Calculated properties

PBEsol + Boltzmann transport with a constant relaxation time predicts that WBe12 (I4/mmm) (geometry optimized at the r²SCAN level) (remark: the same calculation in r2SCAN missed its lab check on Hall coefficients for a constant mean free path; a component's sign depends on the scattering that is assumed) has an ordinary Hall effect (OHE) coefficient in a weak a-axis magnetic field at 295 K (negative for electrons) of 3.78 ×10⁻¹⁰ m³/C, a low-field ordinary RH (295 K, H ∥ c) of 11.9 ×10⁻¹⁰ m³/C and a direction-averaged ordinary low-field Hall coefficient RH at 295 K (negative for electrons) of 6.50 ×10⁻¹⁰ m³/C.

PBEsol + Boltzmann transport with a constant relaxation time gives NiSbSe (P213) (r2SCAN structure) (remark: the same calculation in r2SCAN missed its lab check on Hall coefficients for a constant mean free path; the mean Hall coefficient's sign depends on the scattering that is assumed) a 295 K ordinary Hall coeff. (low field, − for electrons, + for holes) of -4.29 ×10⁻¹⁰ m³/C.

LAK + Boltzmann transport with a constant mean free path gives BaPdSi3 (I4mm) (geometry optimized at the r²SCAN level) (remark: the same calculation in r2SCAN missed its lab check) an ordinary Hall effect (OHE) coefficient in a weak a-axis magnetic field at 295 K (negative for electrons) of 0.023 ×10⁻¹⁰ m³/C, a low-field ordinary RH (295 K, H ∥ c) of 0.250 ×10⁻¹⁰ m³/C and a direction-averaged ordinary low-field Hall coefficient RH at 295 K (negative for electrons) of 0.099 ×10⁻¹⁰ m³/C.

r2SCAN + Boltzmann transport with a constant relaxation time predicts that MoCoB (Pnma) (r2SCAN structure, axes b < a < c) (remark: this method missed its lab check on Hall coefficients for a constant mean free path) has an ordinary Hall effect (OHE) coefficient in a weak a-axis magnetic field at 295 K (negative for electrons) of 9.96 ×10⁻¹⁰ m³/C, an ordinary low-field Hall coefficient RH for B ∥ b at 295 K (negative for electrons) of 14.5 ×10⁻¹⁰ m³/C, a low-field ordinary RH (295 K, H ∥ c) of -5.38 ×10⁻¹⁰ m³/C and a direction-averaged ordinary low-field Hall coefficient RH at 295 K (negative for electrons) of 6.37 ×10⁻¹⁰ m³/C.

HSE06 + Boltzmann transport with a constant mean free path predicts that CaIrSi3 (I4mm) (geometry optimized at the r²SCAN level) (remark: the same calculation in r2SCAN missed its lab check) has an ordinary Hall effect (OHE) coefficient in a weak a-axis magnetic field at 295 K (negative for electrons) of 3.65 ×10⁻¹⁰ m³/C, a low-field ordinary RH (295 K, H ∥ c) of -0.112 ×10⁻¹⁰ m³/C and a direction-averaged ordinary low-field Hall coefficient RH at 295 K (negative for electrons) of 2.40 ×10⁻¹⁰ m³/C.

LAK + Boltzmann transport with a constant relaxation time predicts that YAl2Si2 (P-3m1) (geometry optimized at the r²SCAN level) (remark: the same calculation in r2SCAN missed its lab check on Hall coefficients for a constant mean free path; so anisotropic that a polycrystal's value can lie far from the mean) has an ordinary Hall effect (OHE) coefficient in a weak a-axis magnetic field at 295 K (negative for electrons) of -0.877 ×10⁻¹⁰ m³/C, a low-field ordinary RH (295 K, H ∥ c) of -2.20 ×10⁻¹⁰ m³/C and a direction-averaged ordinary low-field Hall coefficient RH at 295 K (negative for electrons) of -1.32 ×10⁻¹⁰ m³/C.

HSE06 + Boltzmann transport with a constant relaxation time gives RhBe (Pm-3m) (r2SCAN structure) (remark: the same calculation in r2SCAN missed its lab check on Hall coefficients for a constant mean free path) a 295 K ordinary Hall coeff. (low field, − for electrons, + for holes) of 1.07 ×10⁻¹⁰ m³/C.

r2SCAN+SOC + Boltzmann transport with a constant relaxation time predicts that A15 Mo3Sn (geometry optimized at the r²SCAN level) (remark: the same calculation in r2SCAN missed its lab check on Hall coefficients for a constant mean free path; the mean Hall coefficient's sign depends on the scattering that is assumed) has a 295 K ordinary Hall coeff. (low field, − for electrons, + for holes) of 0.963 ×10⁻¹⁰ m³/C.

r2SCAN + Boltzmann transport with a constant relaxation time predicts that CaHg2 (P6/mmm) (geometry optimized at the r²SCAN level) (remark: this method missed its lab check on Hall coefficients for a constant mean free path) has an ordinary Hall effect (OHE) coefficient in a weak a-axis magnetic field at 295 K (negative for electrons) of 1.11 ×10⁻¹⁰ m³/C, a low-field ordinary RH (295 K, H ∥ c) of 15.0 ×10⁻¹⁰ m³/C and a direction-averaged ordinary low-field Hall coefficient RH at 295 K (negative for electrons) of 5.74 ×10⁻¹⁰ m³/C.

PBEsol + Boltzmann transport with a constant mean free path gives BaSb3 (C2/m) (r²SCAN geometry, cell setting with c < b < a) (remark: the same calculation in r2SCAN missed its lab check; without dispersion, so weakly bound layers or chains may lie too far apart; the mean Hall coefficient's sign depends on the scattering that is assumed; so anisotropic that a polycrystal's value can lie far from the mean) a direction-averaged ordinary low-field Hall coefficient RH at 295 K (negative for electrons) of -28.5 ×10⁻¹⁰ m³/C.

HSE06 + Boltzmann transport with a constant mean free path predicts that LaRh2B2C (I4/mmm) (geometry optimized at the r²SCAN level) (remark: the same calculation in r2SCAN missed its lab check) has an ordinary Hall effect (OHE) coefficient in a weak a-axis magnetic field at 295 K (negative for electrons) of 1.48 ×10⁻¹⁰ m³/C, a low-field ordinary RH (295 K, H ∥ c) of 2.65 ×10⁻¹⁰ m³/C and a direction-averaged ordinary low-field Hall coefficient RH at 295 K (negative for electrons) of 1.87 ×10⁻¹⁰ m³/C.

LAK + Boltzmann transport with a constant mean free path predicts that SrIn2 (P63/mmc) (geometry optimized at the r²SCAN level) (remark: the same calculation in r2SCAN missed its lab check; the mean Hall coefficient's sign depends on the scattering that is assumed; may not be converged; so anisotropic that a polycrystal's value can lie far from the mean) has an ordinary Hall effect (OHE) coefficient in a weak a-axis magnetic field at 295 K (negative for electrons) of -16.9 ×10⁻¹⁰ m³/C, a low-field ordinary RH (295 K, H ∥ c) of -30.4 ×10⁻¹⁰ m³/C and a direction-averaged ordinary low-field Hall coefficient RH at 295 K (negative for electrons) of -21.4 ×10⁻¹⁰ m³/C.